NbAsSe₅, Mo incorporated on the Nb sublattice (Mo_Nb) in a sheet, sublattice concentration 1/4 / r²SCAN / lattice constant a: 3.585 Å / lattice constant b: 10.98 Å / height between the outermost atoms: 7.678 Å / mean distance from the doped site to its 8 nearest neighbours: 2.656 Å / change in area per atom: -0.752 %
CoPt₃Cu₂ in Pmm2 / r²SCAN / lattice constant a: 2.696 Å / lattice constant b: 3.760 Å / lattice constant c: 8.064 Å